DFT results

AlInFeP3O12 (R3c) (temperature: 300) was studied in Boltzmann equation in PET-OMat, on a structure that the potential relaxed and DFT didn't, where its mean lattice thermal conductivity at 300 K by the Boltzmann equation in a learned potential equals 3.52 W/(m K), its lattice thermal conductivity in its best direction at 300 K by the Boltzmann equation in a learned potential equals 3.82 W/(m K), its lattice thermal conductivity in its worst direction at 300 K by the Boltzmann equation in a learned potential equals 3.37 W/(m K), its ratio of the best direction's lattice thermal conductivity to the worst's at 300 K by the Boltzmann equation in a learned potential equals 1.13, its mean lattice thermal conductivity with one isotope of each element at 300 K by the Boltzmann equation in a learned potential equals 3.52 W/(m K) and its mean width of the phonons, as a share of their frequency, at 300 K by the Boltzmann equation in a learned potential equals 2.28 %.
Within r²SCAN+U, NbV3O20P4 (I4) is found to have a bulk modulus of 46 GPa.